First-principles data

π-phase tin(II) selenide by r2SCAN, under hydrostatic pressure → B (hydrostatic compression) 19 GPa
CuMg$_3$O$_4$ (I4/mcm, #140) by r2SCAN+U → ρ 4.45 g/cc, energy relative to competing phases 16 meV/atom
half-Heusler HfIrBi by r2SCAN+rVV10 → ρ 14.73 g/cc, energy relative to competing phases -4 meV/atom, atomisation energy per atom 6.31 eV per atom, DOS(E$_F$) 0.00 per eV per atom
NaLi11P4 (R-3m) by r2SCAN+rVV10 → cell volume per atom 13.5 Å^3/atom